First-principles data

When the (0001) surface of Pt2AgTe3 in P-3m1 (10.3 Å film) is calculated with r2SCAN+SOC, the density of states within about 0.2 eV of the Fermi energy is 0.256 states/eV per atom. When rhombohedral Mn3Fe3Co in R3m is calculated with vdW-DF (remark: not the ground state; doubtful: it includes the strain energy of another functional's geometry), the formation energy per atom is 0.2 eV atom⁻¹. We ran HSE06 on orthorhombic MgAuAg3 in Cmcm (remark: doubtful: it includes the strain energy of another functional's geometry) and found that its formation energy per atom is -0.2 eV atom⁻¹. When a neutral In antisite on the Al site in orthorhombic InGa2Al2N5 in Imm2 (30-atom cell, from the pure elements) is calculated with HSE06, the ΔE_f is 3.6 eV. When a nanosheet of monoclinic CoPtSe4 in P2/m (1 layer) is calculated with optPBE-vdW, the cleavage energy E_cl is 0.6 J m-2. When a Cr substitutional on Co in cubic TaCo2 in Fd-3m (1 in 16) is calculated with PBEsol (remark: doubtful), the total spin moment per cell is 1.304 μB and the largest local spin magnetic moment μ_spin is 0.126 μB. When a neutral native S interstitial in trigonal NbWMoS6 in P3m1 (36-atom cell, from the pure elements) is calculated with HSE06+D3(BJ) (remark: doubtful: it includes the strain energy of another functional's geometry), the ΔE_f is 1.7 eV. We ran r²SCAN on the (100) surface of Cs2VOF5 in I4mm (6.2 Å film) and found that its EA is 4.5 eV. We ran PBEsol on a neutral C vacancy defect in hexagonal Ta3GaC2 in P63/mmc (48-atom cell) and found that its density of states within about 0.4 eV of the Fermi energy is 0.283 states/eV per atom. When a Mg substitutional on Ge in tetragonal WGe2 in I4/mmm (1 in 18) is calculated with r²SCAN, the density of states within about 0.4 eV of the Fermi energy is 0.277 states/eV per atom. When orthorhombic V11Pt in Immm is calculated with MEAM (force field), the V/N is 14 Å³/atom. When tetragonal HfZr5Ru4 in P4/mmm is calculated with HSE06, the density of states within about 0.2 eV of the Fermi energy is 0.347 states/eV per atom. When the (11-20) surface plane of rhombohedral KCrSeTe in R3m (5.9 Å film) is calculated with r²SCAN, the ⟨d_NN⟩ is 2.726 Å, the film thickness measured between the outermost atomic centers is 5.033 Å and the shortest interatomic distance is 2.433 Å. We ran r2SCAN+D3(BJ) on orthorhombic WReSe4 in Pmmn and found that its formation energy per atom is -0.4 eV atom⁻¹. We ran LDA on the (0 1 0) surface plane of monoclinic In4AsSb3 in C2/m (10.4 Å film) and found that its workfunction is 4.6 eV. We ran HSE06 on a slab model of the (10-10) surface of BaO (about 8 Å thick, with Pb for the outermost Ba) and found that its EA is 2.7 eV.